Computed values

[DFT (PBEsol)] orthorhombic AuCuSn₂(010) (space group Pnnm, #58), 10.9 Å thick film: E_vac − EF = 4.46 eV